formula & space group & method & remark & result \\
\hline
orthorhombic HfPd4PtAu4 & #65 & DFT-r2SCAN & - & ΔEf -0.45 eV per atom \\
(101) tetragonal Mg3Ni2 surface & #136 & DFT-r2SCAN & on (101), nearest to Ni & activation barrier Ea for dissociative adsorption of H2(g) calculated with the r2SCAN functional 0.12 eV; transition-state (TS) energy for H2 splitting at the r2SCAN level 0.12 eV \\